Calculated properties

In6PAs5 (P-4m2) / r²SCAN / formation enthalpy -0.39 eV per atom
GaBiTeSe (Cm) / r²SCAN / formation enthalpy -0.26 eV per atom
Cu3AuF8 (C2/m) / rVV10 (remark: not the ground state) / formation enthalpy -1.44 eV per atom
TiGaB (P-6m2) / optB88-vdW / formation enthalpy -0.26 eV per atom
K2CrH5 (P4/mmm) / GGA-PBEsol (remark: not the ground state) / formation enthalpy -0.12 eV per atom
Ba2CoSn (R3m) / PET-OMat-S (machine-learned potential) / formation enthalpy -0.13 eV per atom
NbMnRuIr (F-43m) / PET-OMat-S (machine-learned potential) / formation enthalpy -0.27 eV per atom
Ti3TaGe2 (P-3m1) / PET-MAD-S 1.6 (machine-learned potential) / formation enthalpy -0.56 eV per atom
2H-vanadium(IV) telluride (P63/mmc) / rVV10 / formation enthalpy -0.23 eV per atom
MgHg5S5Se (Cm) / LDA (remark: doubtful: it includes the strain energy of another functional's geometry) / formation enthalpy -0.42 eV per atom
PdCuZnAl (P4mm) / LDA (remark: doubtful: it includes the strain energy of another functional's geometry) / formation enthalpy -0.46 eV per atom
K2GaBiO4 (P2/m) / r2SCAN+rVV10 / formation enthalpy -1.60 eV per atom
WPdNi2 (I-4m2) / RPA@r2SCAN / formation enthalpy -0.02 eV per atom
Ba2SrGa2 (P-3m1) / HSE / formation enthalpy -0.26 eV per atom
Ga2AlN2Sb (Cm) / GGA-PBEsol / formation enthalpy -0.35 eV per atom
NbTiCN (P2/m) / GGA-PBEsol / formation enthalpy -1.20 eV per atom
AgAlSTe (Cc) / rev-vdW-DF2 / formation enthalpy -0.60 eV per atom
ordered BeHg0.5Zn0.5S2 (R3m) / GGA-PBEsol / formation enthalpy -0.71 eV per atom
BaRhSnGe2 (I4mm) / AM05 / formation enthalpy -0.60 eV per atom
Mg2Au3Sb (P-3m1) / r²SCAN / formation enthalpy -0.34 eV per atom
Rb3Ag3Sb2 (R-3m) / r²SCAN / formation enthalpy -0.42 eV per atom
Ta2NbW5 (P-4m2) / GGA-PBEsol / formation enthalpy -0.09 eV per atom
ScBiSe2Cl2 (Cm) / mBEEF (remark: doubtful: it includes the strain energy of another functional's geometry) / formation enthalpy -1.40 eV per atom
Ti3Si (Pm-3n) / r²SCAN / formation enthalpy -0.46 eV per atom
Ti6GaN (R-3) / MACE-MPA-0 (machine-learned potential) / formation enthalpy -0.61 eV per atom
Pd3Au3Cu3In2Sn (P-1) / HSE / formation enthalpy -0.35 eV per atom
HfZrTaN3 (C2/c) / vdW-DF3-opt2 / formation enthalpy -1.69 eV per atom
ordered Sn1.5Ge0.5C (Imm2) / r²SCAN / formation enthalpy 0.64 eV per atom
LiGaH (R-3m) / LDA (remark: doubtful: it includes the strain energy of another functional's geometry) / formation enthalpy -0.24 eV per atom
Sn4PbSi3 (R3m) / r²SCAN / formation enthalpy 0.23 eV per atom
ScAuAg2 (I4/mmm) / HSE / formation enthalpy -0.38 eV per atom
ordered Zr0.5Ti0.5WN (Amm2) / r2SCAN+SOC / formation enthalpy -0.71 eV per atom